Within SG4, the (100) surface of Rb2AgBiCl6 (I4/m) (14.6 Å film) is found to have a conduction band minimum below the vacuum level of 3.58 eV. Within HSE06, a neutral selenium vacancy (V$_{\mathrm{Se}}$) in TlYSeTe (P$\bar{6}$m2, hexagonal) (supercell of 32 atoms) is found to have an average outward relaxation of the first-neighbor shell around the defect of 0.050 angstrom and a greatest distance moved by any host atom of 0.240 angstrom. Hafnium incorporated on the titanium sublattice (Hf$_{\mathrm{Ti}}$) in CoMoTi$_2$ (Fm$\bar{3}$m, cubic) (sublattice concentration 1/16) was studied in PBEsol, where its substitutional energy equals 0.37 eV. Within MACE-MPA-0 (machine-learned potential), CoHf$_2$Ge$_2$ (P4/mbm, tetragonal) (remark: without LO-TO splitting) is found to have an ω$_{max}$(Γ) of 251 cm^-1.